We ran DFT-r2SCAN on trigonal BaLa$_2$Se$_3$ (space group P$\bar{3}$m1, #164) (+2.4% shear strain between [11-20] and [0001]) and found that its lowest zone-center optical phonon frequency (negative if imaginary) is 69.46 cm-1.
When trigonal ordered Sn$_{0.125}$Ge$_{0.25}$Si$_{0.625}$ (space group P3m1, #156) is calculated with PET-OMat-S (machine-learned potential), the lowest zone-center optical phonon frequency (negative if imaginary) is 25.24 cm-1.